Relaxed structures from a DFT study of these cases:
- bis(ethylbenzene)molybdenum adsorbed on 4H-SiC(0001), with one H on each top Si atom
- the reaction Mo(PhEt)2 → Mo(PhEt)* + PhEt (Mo(PhEt)2 = bis(ethylbenzene)molybdenum) on 4H-SiC(0001), with one H on each top Si atom
- the reaction Si-H* + Mo(PhEt)2 → Si-Mo(PhEt)(PhEt·H)* (Mo(PhEt)2 = bis(ethylbenzene)molybdenum) on 4H-SiC(0001), with one H on each top Si atom

They can include metastable forms and reference structures, such as a clean host or a free molecule. Learned potentials proposed many of the starting structures, and made any amorphous part.

A slab (C64H44MoSi48), relaxed in r2SCAN+rVV10 with the first 36 atoms held:
157
Lattice="10.6518 0 0 -5.3259 9.2248 0 0 0 32.5" pbc="T T F"
H 0 0 6
H 5.326 0 6
H 2.663 1.537 6
H 7.989 1.537 6
H 0 3.075 6
H 5.326 3.075 6
H -2.663 4.612 6
H 2.663 4.612 6
H 0 6.15 6
H 5.326 6.15 6
H -2.663 7.687 6
H 2.663 7.687 6
C 0 0 7.098
C 5.326 0 7.098
C 2.663 1.537 7.098
C 7.989 1.537 7.098
C 0 3.075 7.098
C 5.326 3.075 7.098
C -2.663 4.612 7.098
C 2.663 4.612 7.098
C 0 6.15 7.098
C 5.326 6.15 7.098
C -2.663 7.687 7.098
C 2.663 7.687 7.098
Si 3.551 0 7.729
Si 8.876 0 7.729
Si 0.888 1.537 7.729
Si 6.214 1.537 7.729
Si -1.775 3.075 7.729
Si 3.551 3.075 7.729
Si 0.888 4.612 7.729
Si 6.214 4.612 7.729
Si -1.775 6.15 7.729
Si 3.551 6.15 7.729
Si -4.438 7.687 7.729
Si 0.888 7.687 7.729
C 3.551 0 9.617
C 8.877 0 9.617
C 0.888 1.537 9.617
C 6.214 1.537 9.617
C -1.775 3.075 9.617
C 3.551 3.075 9.617
C 0.888 4.612 9.617
C 6.214 4.612 9.617
C -1.775 6.15 9.617
C 3.551 6.15 9.617
C -4.438 7.687 9.617
C 0.888 7.687 9.617
Si 0 0 10.245
Si 5.327 0 10.246
Si 2.663 1.538 10.246
Si 7.989 1.537 10.246
Si 0.001 3.075 10.246
Si 5.326 3.075 10.246
Si -2.662 4.613 10.245
Si 2.663 4.612 10.246
Si 0 6.149 10.246
Si 5.327 6.15 10.245
Si -2.663 7.687 10.245
Si 2.663 7.687 10.246
C 0.001 0.001 12.128
C 5.327 0 12.129
C 2.663 1.537 12.13
C 7.99 1.538 12.129
C 0.001 3.075 12.13
C 5.327 3.075 12.13
C -2.663 4.612 12.129
C 2.664 4.613 12.13
C 0.001 6.15 12.131
C 5.327 6.15 12.128
C -2.662 7.688 12.129
C 2.663 7.687 12.129
Si 1.776 0 12.764
Si 7.102 0 12.762
Si -0.887 1.538 12.764
Si 4.438 1.536 12.762
Si 1.776 3.074 12.763
Si 7.103 3.075 12.763
Si -0.888 4.612 12.763
Si 4.439 4.613 12.763
Si -3.55 6.15 12.761
Si 1.776 6.15 12.765
Si -0.887 7.688 12.763
Si 4.439 7.688 12.759
C 4.439 7.69 14.649
C 1.776 0 14.658
C 7.102 0.001 14.655
C -0.887 1.538 14.658
C 4.439 1.536 14.656
C 1.776 3.075 14.656
C 7.103 3.075 14.656
C -0.889 4.612 14.656
C 4.44 4.613 14.657
C 1.776 6.15 14.66
C -3.549 6.151 14.654
C -0.887 7.688 14.656
Si 0 -0.001 15.272
Si 5.327 -0.001 15.273
Si 2.664 1.538 15.272
Si 7.989 1.538 15.273
Si 0 3.075 15.272
Si 5.327 3.073 15.268
Si -2.664 4.613 15.274
Si 2.665 4.611 15.273
Si -0.002 6.15 15.269
Si 5.327 6.155 15.265
Si -2.662 7.687 15.273
Si 2.667 7.689 15.268
H 2.664 1.54 16.765
H 7.988 1.537 16.765
H 0.001 3.076 16.763
H 5.328 3.064 16.759
H 2.673 4.603 16.766
H 7.981 4.614 16.765
H -0.012 6.15 16.76
H 5.326 6.177 16.753
H -2.661 7.683 16.765
H 2.682 7.697 16.757
H 0.005 9.222 16.765
H 5.322 9.218 16.764
H 4.975 4.697 18.306
H 1.714 6.238 18.262
H 1.191 3.883 18.79
H -1.011 5.11 18.832
H 3.588 2.759 18.88
H 5.961 1.919 19.01
H 5.943 6.879 19.041
H 2.666 8.401 19.068
H -1.232 3.39 19.172
C 1.788 6.431 19.325
H 4.805 0.631 19.373
C 5.066 4.919 19.363
C -0.788 4.315 19.548
C 5.199 1.588 19.72
C 0.723 4.165 19.739
C 4.086 2.632 19.846
C 5.613 6.156 19.779
C 2.332 7.655 19.781
C 1.355 5.433 20.238
C 4.607 3.962 20.307
H 0.931 3.355 20.445
H 3.324 2.278 20.548
H -1.28 4.57 20.489
H 5.689 1.422 20.682
Mo 3.536 5.948 20.706
C 5.71 6.453 21.161
C 2.45 7.898 21.172
H 6.115 7.403 21.486
H 2.879 8.828 21.526
C 1.472 5.694 21.629
C 4.718 4.27 21.689
C 5.265 5.505 22.116
C 2.017 6.916 22.096
H 1.152 4.939 22.34
H 4.363 3.554 22.423
H 5.327 5.733 23.174
H 2.114 7.093 23.161

A slab (C64H44MoSi48), relaxed in r2SCAN+rVV10 with the first 36 atoms held:
157
Lattice="10.6518 0 0 -5.3259 9.2248 0 0 0 32.5" pbc="T T F"
H 0 0 6
H 5.326 0 6
H 2.663 1.537 6
H 7.989 1.537 6
H 0 3.075 6
H 5.326 3.075 6
H -2.663 4.612 6
H 2.663 4.612 6
H 0 6.15 6
H 5.326 6.15 6
H -2.663 7.687 6
H 2.663 7.687 6
C 0 0 7.098
C 5.326 0 7.098
C 2.663 1.537 7.098
C 7.989 1.537 7.098
C 0 3.075 7.098
C 5.326 3.075 7.098
C -2.663 4.612 7.098
C 2.663 4.612 7.098
C 0 6.15 7.098
C 5.326 6.15 7.098
C -2.663 7.687 7.098
C 2.663 7.687 7.098
Si 3.551 0 7.729
Si 8.876 0 7.729
Si 0.888 1.537 7.729
Si 6.214 1.537 7.729
Si -1.775 3.075 7.729
Si 3.551 3.075 7.729
Si 0.888 4.612 7.729
Si 6.214 4.612 7.729
Si -1.775 6.15 7.729
Si 3.551 6.15 7.729
Si -4.438 7.687 7.729
Si 0.888 7.687 7.729
C 3.551 0 9.617
C 8.877 -0.001 9.617
C 0.888 1.537 9.617
C 6.214 1.537 9.617
C -1.775 3.074 9.617
C 3.551 3.075 9.617
C 0.888 4.612 9.617
C 6.214 4.612 9.617
C -1.775 6.149 9.617
C 3.551 6.15 9.617
C -4.438 7.687 9.617
C 0.887 7.687 9.617
Si 0.001 0 10.245
Si 5.326 -0.001 10.246
Si 2.663 1.537 10.245
Si 7.989 1.537 10.246
Si 0 3.074 10.246
Si 5.326 3.075 10.245
Si -2.663 4.612 10.246
Si 2.663 4.613 10.246
Si 0.001 6.149 10.247
Si 5.326 6.149 10.245
Si -2.662 7.687 10.245
Si 2.662 7.687 10.246
C 0 0 12.129
C 5.326 0 12.13
C 2.664 1.538 12.129
C 7.989 1.537 12.129
C 0 3.075 12.131
C 5.325 3.075 12.129
C -2.662 4.612 12.13
C 2.663 4.612 12.13
C 0 6.149 12.132
C 5.326 6.149 12.128
C -2.662 7.687 12.128
C 2.662 7.687 12.129
Si 1.777 0 12.759
Si 7.101 0 12.763
Si -0.888 1.537 12.763
Si 4.438 1.538 12.764
Si 1.776 3.075 12.764
Si 7.101 3.074 12.759
Si -0.888 4.612 12.766
Si 4.438 4.612 12.763
Si 1.775 6.15 12.764
Si -3.551 6.151 12.76
Si -0.888 7.687 12.765
Si 4.438 7.687 12.76
C 1.778 0 14.651
C 7.101 0.001 14.657
C -0.888 1.536 14.657
C 4.439 1.538 14.658
C 1.775 3.075 14.657
C 7.1 3.075 14.651
C -0.889 4.611 14.663
C 4.438 4.612 14.657
C -3.553 6.153 14.651
C 1.775 6.15 14.659
C -0.888 7.687 14.659
C 4.437 7.686 14.651
Si 5.326 0 15.275
Si 2.663 1.537 15.269
Si 7.988 1.539 15.269
Si 0.001 3.072 15.278
Si 5.326 3.076 15.272
Si 2.663 4.612 15.273
Si 7.982 4.614 15.263
Si 0 6.15 15.277
Si 5.325 6.151 15.27
Si -2.664 7.688 15.272
Si 2.664 7.689 15.272
Si -5.322 9.221 15.263
H 5.33 0.001 16.767
H 2.664 1.536 16.761
H 7.979 1.55 16.762
H 0.01 3.056 16.77
H 5.332 3.077 16.764
H 2.664 4.611 16.766
H 7.954 4.618 16.751
H 0.001 6.152 16.769
H 5.324 6.156 16.76
H -2.669 7.687 16.764
H 2.669 7.694 16.764
H -5.304 9.204 16.75
H -1.315 4.349 18.275
H 9.523 0.769 18.371
H 1.318 1.15 18.724
H 7.106 3.462 18.871
H 6.916 5.973 18.879
H 1.035 4.738 19.011
H 7.265 0.841 19.308
C -1.082 4.387 19.332
H 5.369 5.213 19.27
C 9.925 0.811 19.377
H 2.579 7.627 19.375
C 0.658 1.031 19.576
C 6.394 5.36 19.618
C 0.251 4.606 19.749
C 7.106 4.021 19.813
H 0.941 7.875 19.996
C 7.586 0.37 20.243
C 1.997 8.087 20.177
C -2.128 4.198 20.276
C 9.037 0.673 20.474
H 6.562 3.411 20.54
H 6.359 5.927 20.551
Mo -0.488 2.66 20.688
C 1.174 1.113 20.893
H 6.989 0.815 21.044
H 2.23 1.299 21.053
C 0.561 4.637 21.13
H 2.282 7.602 21.114
H 1.583 4.789 21.455
C -1.805 4.242 21.657
C 9.569 0.758 21.789
C 0.301 0.973 22
C -0.471 4.455 22.085
H 8.063 4.09 22.392
H 8.9 0.671 22.639
H 0.689 1.053 23.009
H -0.237 4.47 23.143

A slab (C64H44MoSi48), relaxed in r2SCAN+rVV10 with the first 36 atoms held:
157
Lattice="10.6518 0 0 -5.3259 9.2248 0 0 0 32.5" pbc="T T F"
H 0 0 6
H 5.326 0 6
H 2.663 1.537 6
H 7.989 1.537 6
H 0 3.075 6
H 5.326 3.075 6
H -2.663 4.612 6
H 2.663 4.612 6
H 0 6.15 6
H 5.326 6.15 6
H -2.663 7.687 6
H 2.663 7.687 6
C 0 0 7.098
C 5.326 0 7.098
C 2.663 1.537 7.098
C 7.989 1.537 7.098
C 0 3.075 7.098
C 5.326 3.075 7.098
C -2.663 4.612 7.098
C 2.663 4.612 7.098
C 0 6.15 7.098
C 5.326 6.15 7.098
C -2.663 7.687 7.098
C 2.663 7.687 7.098
Si 3.551 0 7.729
Si 8.876 0 7.729
Si 0.888 1.537 7.729
Si 6.214 1.537 7.729
Si -1.775 3.075 7.729
Si 3.551 3.075 7.729
Si 0.888 4.612 7.729
Si 6.214 4.612 7.729
Si -1.775 6.15 7.729
Si 3.551 6.15 7.729
Si -4.438 7.687 7.729
Si 0.888 7.687 7.729
C 3.551 0 9.617
C 8.877 0 9.617
C 0.888 1.538 9.617
C 6.214 1.537 9.617
C -1.775 3.075 9.617
C 3.551 3.075 9.617
C 0.888 4.612 9.617
C 6.214 4.612 9.617
C -1.775 6.15 9.617
C 3.551 6.15 9.617
C -4.438 7.688 9.617
C 0.888 7.687 9.617
Si 0 0 10.246
Si 5.326 0 10.246
Si 2.663 1.538 10.246
Si 7.99 1.537 10.245
Si 0 3.075 10.246
Si 5.326 3.075 10.245
Si -2.662 4.613 10.245
Si 2.663 4.613 10.245
Si 5.326 6.15 10.245
Si 0 6.15 10.246
Si -2.662 7.688 10.245
Si 2.663 7.687 10.246
C 0 0 12.13
C 5.326 0 12.129
C 2.663 1.538 12.13
C 7.99 1.538 12.129
C 0 3.075 12.13
C 5.326 3.075 12.129
C -2.662 4.613 12.129
C 2.663 4.613 12.129
C 0 6.15 12.13
C 5.326 6.15 12.129
C -2.662 7.688 12.129
C 2.663 7.688 12.13
Si 1.775 -0.001 12.763
Si 7.1 0.002 12.763
Si -0.887 1.537 12.763
Si 4.439 1.538 12.763
Si 1.775 3.076 12.763
Si 7.102 3.075 12.761
Si -0.887 4.613 12.764
Si 4.438 4.613 12.76
Si 1.775 6.15 12.763
Si -3.55 6.151 12.762
Si -0.887 7.688 12.763
Si 4.439 7.688 12.763
C 1.774 -0.001 14.656
C 7.1 0.002 14.655
C -0.888 1.537 14.658
C 4.438 1.539 14.656
C 1.774 3.076 14.656
C 7.103 3.076 14.653
C -0.888 4.613 14.658
C 4.437 4.613 14.652
C -3.549 6.15 14.654
C 1.775 6.15 14.656
C -0.888 7.689 14.657
C 4.438 7.687 14.657
Si -0.001 -0.001 15.275
Si 5.325 0.003 15.274
Si 2.662 1.538 15.269
Si 7.988 1.538 15.272
Si 0 3.075 15.273
Si 5.329 3.078 15.266
Si -2.663 4.613 15.272
Si 2.663 4.613 15.271
Si 5.328 6.148 15.267
Si -0.001 6.151 15.272
Si -2.663 7.688 15.272
Si 2.661 7.689 15.268
H 5.324 0.009 16.765
H 2.657 1.535 16.759
H 7.985 1.537 16.765
H 0 3.074 16.765
H 5.345 3.087 16.754
H 2.663 4.612 16.764
H 7.985 4.612 16.765
H 5.342 6.138 16.756
H -0.001 6.152 16.764
H -2.665 7.688 16.765
H 2.654 7.695 16.758
H 5.325 9.221 16.766
H 3.799 2.819 18.29
H 3.72 6.428 18.27
H 1.446 3.23 18.832
H 1.388 5.888 18.791
H 1.509 8.407 18.896
H 1.717 0.725 18.95
H 6.175 2.893 19.058
H 6.087 6.506 19.066
H -0.13 7.826 19.208
H 0.05 1.207 19.283
C 4.024 2.832 19.349
C 3.933 6.44 19.333
C 0.892 7.833 19.593
C 1.076 1.265 19.652
C 1.532 2.718 19.796
C 5.37 2.875 19.784
C 1.432 6.41 19.752
C 5.273 6.481 19.783
C 2.849 6.392 20.249
C 2.95 2.824 20.278
H 0.798 5.847 20.444
H 0.872 3.246 20.491
H 0.891 8.363 20.547
H 1.121 0.741 20.61
Mo 4.265 4.65 20.706
C 5.66 2.909 21.17
C 5.549 6.476 21.172
H 6.688 2.958 21.51
H 6.574 6.491 21.523
C 3.14 6.394 21.64
C 3.256 2.85 21.665
C 4.6 2.893 22.111
C 4.479 6.434 22.101
H 2.447 2.852 22.388
H 2.324 6.35 22.353
H 4.817 2.929 23.172
H 4.686 6.417 23.164

A slab (C64H44MoSi48), relaxed in r2SCAN+rVV10 with the first 36 atoms held:
157
Lattice="10.6518 0 0 -5.3259 9.2248 0 0 0 32.5" pbc="T T F"
H 0 0 6
H 5.326 0 6
H 2.663 1.537 6
H 7.989 1.537 6
H 0 3.075 6
H 5.326 3.075 6
H -2.663 4.612 6
H 2.663 4.612 6
H 0 6.15 6
H 5.326 6.15 6
H -2.663 7.687 6
H 2.663 7.687 6
C 0 0 7.098
C 5.326 0 7.098
C 2.663 1.537 7.098
C 7.989 1.537 7.098
C 0 3.075 7.098
C 5.326 3.075 7.098
C -2.663 4.612 7.098
C 2.663 4.612 7.098
C 0 6.15 7.098
C 5.326 6.15 7.098
C -2.663 7.687 7.098
C 2.663 7.687 7.098
Si 3.551 0 7.729
Si 8.876 0 7.729
Si 0.888 1.537 7.729
Si 6.214 1.537 7.729
Si -1.775 3.075 7.729
Si 3.551 3.075 7.729
Si 0.888 4.612 7.729
Si 6.214 4.612 7.729
Si -1.775 6.15 7.729
Si 3.551 6.15 7.729
Si -4.438 7.687 7.729
Si 0.888 7.687 7.729
C 3.551 0 9.617
C 8.877 0 9.617
C 0.888 1.537 9.617
C 6.214 1.537 9.617
C -1.775 3.075 9.617
C 3.551 3.075 9.617
C 0.888 4.612 9.617
C 6.214 4.612 9.617
C -1.775 6.149 9.617
C 3.551 6.15 9.617
C -4.438 7.687 9.617
C 0.888 7.687 9.617
Si 0 0 10.245
Si 5.326 -0.001 10.246
Si 2.663 1.538 10.245
Si 7.989 1.537 10.245
Si 0 3.075 10.246
Si 5.326 3.075 10.246
Si -2.663 4.612 10.246
Si 2.664 4.612 10.246
Si 5.326 6.149 10.246
Si 0 6.15 10.246
Si -2.662 7.687 10.245
Si 2.663 7.687 10.245
C 0.001 0 12.129
C 5.326 0 12.129
C 2.664 1.538 12.129
C 7.989 1.537 12.128
C 0 3.076 12.129
C 5.326 3.075 12.13
C -2.663 4.613 12.13
C 2.664 4.612 12.13
C 0 6.15 12.13
C 5.326 6.15 12.129
C -2.662 7.687 12.129
C 2.663 7.687 12.129
Si 1.777 0 12.761
Si 7.101 0 12.761
Si -0.888 1.538 12.76
Si 4.439 1.538 12.764
Si 1.776 3.075 12.763
Si 7.101 3.074 12.763
Si -0.887 4.613 12.764
Si 4.439 4.613 12.764
Si 1.775 6.149 12.763
Si -3.551 6.151 12.763
Si -0.887 7.687 12.764
Si 4.439 7.688 12.763
C 1.778 0.001 14.652
C 7.1 -0.001 14.653
C -0.888 1.538 14.652
C 4.438 1.538 14.657
C 1.776 3.075 14.657
C 7.102 3.075 14.657
C -0.888 4.613 14.658
C 4.438 4.614 14.658
C 1.775 6.149 14.656
C -3.552 6.152 14.655
C -0.887 7.687 14.659
C 4.438 7.689 14.657
Si 0.004 0.003 15.264
Si 5.327 0.001 15.273
Si 2.663 1.537 15.272
Si 7.989 1.535 15.269
Si 0 3.074 15.27
Si 5.326 3.075 15.272
Si -2.665 4.615 15.27
Si 2.663 4.613 15.274
Si 0 6.149 15.275
Si 5.325 6.152 15.275
Si -2.664 7.688 15.273
Si 2.662 7.688 15.268
H 0.022 0.016 16.751
H 5.332 0.003 16.765
H 2.661 1.535 16.765
H 7.989 1.517 16.761
H 0.005 3.063 16.761
H 5.325 3.074 16.762
H 2.662 4.613 16.766
H 7.981 4.624 16.76
H 0.003 6.147 16.767
H 5.323 6.156 16.767
H -2.667 7.689 16.765
H 2.654 7.686 16.759
H 8.763 3.114 18.279
H 3.979 8.775 18.325
H 6.525 2.198 18.773
H 6.27 4.701 18.847
H 1.011 0.037 18.996
H 2.308 6.388 19.014
H 1.606 8.806 18.973
H 0.417 3.581 19.113
H 4.73 3.899 19.175
C -1.7 3.157 19.345
C 4.242 8.831 19.375
H 0.602 6.564 19.451
C 5.743 4.056 19.554
C 6.481 2.728 19.73
C -0.392 3.418 19.816
C 1.622 6.794 19.763
C -5.075 9.106 19.755
C 1.825 8.303 19.921
C 7.877 2.931 20.245
C 3.223 8.646 20.346
H 5.93 2.083 20.422
H 5.673 4.593 20.502
Mo 9.554 1.446 20.724
H 1.813 6.275 20.705
H 1.116 8.696 20.657
C -4.739 9.195 21.128
C -0.142 3.459 21.209
H 1.604 0.197 21.426
C 8.142 2.979 21.64
H 0.861 3.644 21.576
C 3.577 8.73 21.72
C -1.203 3.24 22.122
C 4.911 9.003 22.111
H 7.334 2.798 22.341
H 2.808 8.602 22.475
H -1.014 3.263 23.188
H 5.161 9.08 23.163

A slab (C64H44MoSi48), relaxed in r2SCAN+rVV10 with the first 36 atoms held:
157
Lattice="10.6518 0 0 -5.3259 9.2248 0 0 0 32.5" pbc="T T F"
H 0 0 6
H 5.326 0 6
H 2.663 1.537 6
H 7.989 1.537 6
H 0 3.075 6
H 5.326 3.075 6
H -2.663 4.612 6
H 2.663 4.612 6
H 0 6.15 6
H 5.326 6.15 6
H -2.663 7.687 6
H 2.663 7.687 6
C 0 0 7.098
C 5.326 0 7.098
C 2.663 1.537 7.098
C 7.989 1.537 7.098
C 0 3.075 7.098
C 5.326 3.075 7.098
C -2.663 4.612 7.098
C 2.663 4.612 7.098
C 0 6.15 7.098
C 5.326 6.15 7.098
C -2.663 7.687 7.098
C 2.663 7.687 7.098
Si 3.551 0 7.729
Si 8.876 0 7.729
Si 0.888 1.537 7.729
Si 6.214 1.537 7.729
Si -1.775 3.075 7.729
Si 3.551 3.075 7.729
Si 0.888 4.612 7.729
Si 6.214 4.612 7.729
Si -1.775 6.15 7.729
Si 3.551 6.15 7.729
Si -4.438 7.687 7.729
Si 0.888 7.687 7.729
C 3.551 0 9.617
C 8.877 0 9.617
C 0.888 1.537 9.617
C 6.214 1.537 9.617
C -1.775 3.075 9.617
C 3.551 3.075 9.617
C 0.888 4.612 9.617
C 6.214 4.612 9.617
C -1.775 6.15 9.617
C 3.551 6.15 9.617
C -4.438 7.687 9.617
C 0.888 7.687 9.617
Si 0 0 10.245
Si 5.326 0 10.246
Si 2.663 1.537 10.246
Si 7.989 1.537 10.246
Si 0 3.075 10.246
Si 5.326 3.075 10.245
Si -2.663 4.612 10.246
Si 2.663 4.613 10.246
Si 0 6.15 10.246
Si 5.326 6.15 10.246
Si -2.663 7.687 10.246
Si 2.663 7.687 10.246
C 0 0 12.129
C 5.326 0.001 12.13
C 2.663 1.538 12.129
C 7.989 1.538 12.129
C 0 3.075 12.13
C 5.326 3.075 12.129
C -2.663 4.613 12.129
C 2.663 4.613 12.129
C 0 6.15 12.13
C 5.326 6.15 12.13
C -2.663 7.688 12.13
C 2.663 7.687 12.13
Si 1.775 0.001 12.763
Si 7.101 0 12.763
Si -0.888 1.538 12.763
Si 4.438 1.538 12.763
Si 1.776 3.076 12.762
Si 7.101 3.076 12.761
Si -0.888 4.613 12.763
Si 4.438 4.613 12.762
Si -3.551 6.151 12.763
Si 1.775 6.15 12.764
Si -0.887 7.688 12.763
Si 4.438 7.689 12.763
C 1.774 0.003 14.656
C 7.1 0 14.656
C -0.888 1.538 14.656
C 4.438 1.539 14.658
C 1.777 3.076 14.654
C 7.1 3.076 14.654
C -0.888 4.614 14.656
C 4.437 4.613 14.655
C -3.551 6.152 14.656
C 1.774 6.151 14.659
C -0.887 7.689 14.656
C 4.437 7.69 14.655
Si -0.001 0.001 15.275
Si 5.326 0.001 15.273
Si 2.662 1.539 15.274
Si 7.988 1.538 15.267
Si 0.002 3.076 15.268
Si 5.326 3.076 15.27
Si -2.664 4.613 15.27
Si 2.662 4.613 15.272
Si -0.002 6.151 15.274
Si 5.323 6.152 15.267
Si -2.663 7.691 15.268
Si 2.662 7.689 15.274
H 5.327 0 16.766
H 2.661 1.54 16.765
H 7.983 1.535 16.757
H 0.015 3.076 16.758
H 5.329 3.078 16.763
H 2.664 4.611 16.765
H 7.986 4.613 16.761
H -0.007 6.149 16.768
H 5.315 6.15 16.757
H -2.659 7.701 16.758
H 2.663 7.69 16.766
H 5.323 9.224 16.767
H -1.732 3.073 18.26
H 7.049 6.2 18.254
H 5.277 4.596 18.837
H 8.206 0.253 18.941
H 6.676 2.259 18.867
H 0.299 4.341 18.969
H 4.181 6.866 18.951
H -1.546 7.41 18.984
C -1.524 3.212 19.314
H 3.029 5.577 19.322
C -3.393 6.316 19.31
H 1.212 9.029 19.318
C 7.398 0.384 19.665
C -0.373 3.93 19.716
C 3.938 6.077 19.667
C -2.227 7.003 19.724
C 7.042 1.864 19.821
C 5.096 5.085 19.8
C 8.221 2.679 20.268
C 6.361 5.755 20.256
H 6.227 1.977 20.542
H 4.829 4.295 20.508
H 3.723 6.555 20.625
H 2.409 9.186 20.614
Mo -2.194 4.925 20.665
C -0.11 4.125 21.094
C -1.943 7.14 21.105
H 0.76 4.689 21.408
H -1.042 7.648 21.427
C 8.502 2.872 21.647
C 6.652 5.91 21.637
C -0.998 3.588 22.06
C -2.837 6.598 22.062
H 7.816 2.479 22.39
H 5.981 5.477 22.373
H -0.806 3.74 23.116
H -2.618 6.69 23.12

A slab (C64H44MoSi48), relaxed in r2SCAN+rVV10 with the first 36 atoms held:
157
Lattice="10.6518 0 0 -5.3259 9.2248 0 0 0 32.5" pbc="T T F"
H 0 0 6
H 5.326 0 6
H 2.663 1.537 6
H 7.989 1.537 6
H 0 3.075 6
H 5.326 3.075 6
H -2.663 4.612 6
H 2.663 4.612 6
H 0 6.15 6
H 5.326 6.15 6
H -2.663 7.687 6
H 2.663 7.687 6
C 0 0 7.098
C 5.326 0 7.098
C 2.663 1.537 7.098
C 7.989 1.537 7.098
C 0 3.075 7.098
C 5.326 3.075 7.098
C -2.663 4.612 7.098
C 2.663 4.612 7.098
C 0 6.15 7.098
C 5.326 6.15 7.098
C -2.663 7.687 7.098
C 2.663 7.687 7.098
Si 3.551 0 7.729
Si 8.876 0 7.729
Si 0.888 1.537 7.729
Si 6.214 1.537 7.729
Si -1.775 3.075 7.729
Si 3.551 3.075 7.729
Si 0.888 4.612 7.729
Si 6.214 4.612 7.729
Si -1.775 6.15 7.729
Si 3.551 6.15 7.729
Si -4.438 7.687 7.729
Si 0.888 7.687 7.729
C 3.551 0 9.617
C 8.877 0 9.617
C 0.888 1.537 9.617
C 6.214 1.537 9.617
C -1.775 3.075 9.617
C 3.551 3.075 9.617
C 0.888 4.612 9.617
C 6.214 4.612 9.617
C -1.775 6.15 9.617
C 3.551 6.15 9.617
C -4.438 7.687 9.617
C 0.888 7.687 9.617
Si 0 0 10.245
Si 5.326 0 10.246
Si 2.663 1.538 10.245
Si 7.989 1.537 10.246
Si 0 3.075 10.246
Si 5.326 3.075 10.246
Si -2.663 4.612 10.245
Si 2.663 4.613 10.246
Si 0.001 6.15 10.246
Si 5.326 6.15 10.246
Si -2.663 7.687 10.246
Si 2.663 7.687 10.246
C 0 0 12.129
C 5.326 0 12.13
C 2.663 1.538 12.129
C 7.989 1.538 12.13
C 0 3.075 12.13
C 5.326 3.075 12.129
C -2.663 4.613 12.129
C 2.663 4.613 12.129
C 5.326 6.15 12.13
C 0.001 6.15 12.13
C -2.663 7.687 12.129
C 2.663 7.687 12.13
Si 1.775 0.001 12.761
Si 7.101 0 12.763
Si -0.888 1.538 12.762
Si 4.438 1.538 12.763
Si 1.776 3.076 12.762
Si 7.101 3.076 12.763
Si -0.888 4.614 12.763
Si 4.438 4.612 12.762
Si -3.55 6.15 12.763
Si 1.775 6.15 12.764
Si -0.887 7.688 12.762
Si 4.438 7.688 12.763
C 1.775 0.001 14.653
C 7.1 0 14.656
C -0.889 1.539 14.656
C 4.438 1.538 14.658
C 1.776 3.076 14.655
C 7.1 3.078 14.656
C -0.888 4.615 14.655
C 4.437 4.612 14.654
C -3.551 6.15 14.656
C 1.775 6.151 14.659
C -0.887 7.688 14.656
C 4.438 7.688 14.656
Si 0 0.001 15.27
Si 5.326 0.001 15.273
Si 2.662 1.538 15.27
Si 7.987 1.539 15.269
Si 0 3.078 15.267
Si 5.325 3.076 15.274
Si -2.663 4.614 15.275
Si 2.663 4.613 15.272
Si 5.324 6.149 15.268
Si 0 6.151 15.274
Si -2.663 7.689 15.267
Si 2.664 7.689 15.274
H 0 0.004 16.761
H 5.326 -0.001 16.766
H 2.659 1.535 16.763
H 7.978 1.54 16.759
H 0.006 3.085 16.758
H 5.325 3.078 16.765
H -2.659 4.615 16.767
H 2.665 4.611 16.765
H 5.317 6.136 16.757
H -0.001 6.151 16.766
H -2.658 7.692 16.757
H 2.667 7.692 16.768
H -0.889 1.62 18.263
H 6.185 7.65 18.25
H 1.388 2.32 18.845
H 4.063 6.535 18.949
H -1.678 6.824 18.912
H -2.616 9.161 18.876
H 7.675 0.458 18.987
H -0.014 4.419 18.986
C 9.556 1.49 19.319
H 1.692 4.748 19.321
C 5.96 7.531 19.303
H -0.437 8.01 19.332
C 8.373 0.832 19.729
C 0.804 4.224 19.685
C 4.757 6.9 19.699
C -1.382 7.566 19.656
C 1.065 2.721 19.811
C -2.468 8.632 19.823
C -0.155 1.973 20.267
C -3.773 8.033 20.262
H 1.884 2.544 20.515
H 3.179 0.154 20.555
H 0.524 4.654 20.649
H -1.207 7.039 20.596
Mo 4.822 8.966 20.662
C 8.112 0.647 21.109
C 4.455 6.761 21.076
H 7.218 0.125 21.428
H 3.528 6.294 21.386
C -0.436 1.792 21.648
C -4.085 7.88 21.639
C 5.366 7.248 22.047
C 9.034 1.135 22.069
H 0.277 2.146 22.385
H -3.398 8.267 22.384
H 8.843 0.987 23.126
H 5.136 7.154 23.102
